rev-vdW-DF2//r2SCAN+rVV10 predicts that the reaction Ga-O-H* + HfCl4 → Ga-O-HfCl3* + HCl (next cycle's ligand exchange; following O-H* + GaMe3 → O-GaMe2* + CH4 and then O-GaMe2* + H2O → O-GaMe(OH)* + CH4 and then O-GaMe(OH)* + H2O → O-Ga(OH)2* + CH4; the grafted Ga is bonded to one O and one OH of the surface) on α-cristobalite SiO₂(101) surface with a single-silanol density of 4.9 nm⁻² (1.63 nm² cell) (remark: not checked against measurements) has a pre-reaction adsorption energy, negative when bound of -1.49 eV, an energy of reaction between isolated reactants and isolated products of -0.29 eV, an overall reaction energy at the best site found, separated reactants to separated products of -0.34 eV, a reaction energy to the adsorbed product state, referenced to the separated reactants, before desorption of -0.54 eV and a desorption energy E_des (gaseous product) of 0.25 eV.

rev-vdW-DF2//r2SCAN+rVV10 predicts that the reaction AsCl3(g) → AsCl2* + Cl* (dissociative adsorption) at two neighbouring rebonded atoms at a step's foot (bare Si and bare Si) on stepped Si(001)-(2×1) with rebonded SB steps, H-terminated except at the reaction site (4.73 nm² cell) (remark: not checked against measurements) has a pre-reaction adsorption energy, negative when bound of -1.66 eV and an energy of reaction, from isolated reactants to product of -3.24 eV.